First-principles data

Q: What does PW91 give for the CoAg2Cu (010) surface [C2/m] (4.0 Å thick film) (remark: doubtful: it includes the strain energy of another functional's geometry)?
A: The E_surf is 1.29 J/m^2.

Q: What does DFT (PBEsol) give for the silver tantalate (11-20) surface [R-3c] (8.2 Å thick film)?
A: The E_surf is 1.14 J/m^2.

Task: estimate the DFT (PBEsol) result for the (001) surface of YbH2 [Pnma] (9.8 Å film) (remark: 4f levels left out).
Answer: VBM depth below vacuum 4.34 eV

Task: estimate the DFT (PBE) result for InCu3O2 [P2] (remark: doubtful).
Answer: formation energy from the elements -0.40 eV/atom

Task: estimate the DFT (PBEsol) result for the GeHfO4 (010) surface [P21/m] (3.9 Å thick film).
Answer: calculated band gap Eg 4.48 eV

Q: What does DFT (PBEsol) give for the AlIn5As6 (010) surface [Cm] (19.2 Å thick film)?
A: The CBM depth below vacuum is 4.39 eV.

Q: What does DFT (PBE) give for a neutral Ge vacancy in a sheet of GeS2 (36-atom cell)?
A: The total spin magnetic moment of the cell is 4 Bohr magnetons and the maximum spin magnetic moment on a single atom is 0.330 Bohr magnetons.

Task: estimate the DFT (PBE) result for a neutral Sc-on-Bi antisite in Sc3BiO6 [R3] (40-atom cell).
Answer: calculated maximum bandgap in the neighbourhood of the Fermi energy 3.290 eV and calculated occupied-unoccupied gap 3.290 eV

Task: estimate the r2SCAN+rVV10 result for a neutral vacant Cr site in chromium sesquioxide [R-3c] (40 atoms/cell).
Answer: calculated maximum bandgap in the neighbourhood of the Fermi energy 1.579 eV and calculated occupied-unoccupied gap 0.286 eV
When undoped Cr2O3 (R-3c) is measured, the band gap is 3.3 eV (crystalline).

Q: What does DFT-LDA give for Cl substituting for O in hexagonal mercury monoxide (-0.75% (0001) epitaxial strain, dopant fraction 1/12) (remark: doubtful: it includes the strain energy of another functional's geometry)?
A: The ΔE_sub is 0.86 eV.

Q: What does r2SCAN meta-GGA give for FeB-type titanium monosilicide (remark: doubtful: the average over energy may be far from the value at the Fermi level itself, and can even change the other way)?
A: The electronic DOS in a window of about ±0.4 eV centered on the Fermi energy is 0.370 states/eV per atom.

Q: What does SevenNet-l3i5 (machine-learned potential) give for the (001) surface of HfTi2N3 [Immm] (9.2 Å film)?
A: The E_surf is 2.40 J/m^2.

Task: estimate the HSE06@PBE result for a sheet of 2H-SnS2 [P-3m1] (3 layers).
Answer: CBM depth below vacuum 4.97 eV
As measured, SnS2 (P-3m1) has an electron affinity of 4.16 eV (single crystal, 300 K, slight surface contamination, possible band bending, XPS and IPES).

Q: What does DFT (PBE) give for ordered W0.75Mo0.25Si2 [Cmmm]?
A: The cell parameter a is 4.567 Å, the cell length b is 7.877 Å, the unit cell dimension c is 9.132 Å, the ρ is 8.817 g/cm3, the average nearest-neighbor distance is 2.612 Å and the shortest interatomic contact is 2.603 Å.

Q: What does PW91 give for N substituting for O (next to 2 Sn and 1 Zn) in ZnSnO3 [C2/m] (16.7% N)?
A: The calculated maximum bandgap in the neighbourhood of the Fermi energy is 0.205 eV and the calculated occupied-unoccupied gap is 0.165 eV.
Experimentally, ZnSnO3 (phase not stated) has a band gap of 3.5 eV (1e+20 carriers per cm³).

Task: estimate the DFT (PBE) result for the ScNbInC (10-10) surface [P63mc] (5.6 Å thick film).
Answer: electronic DOS in a window of about ±0.2 eV centered on the Fermi energy 0.822 states/eV per atom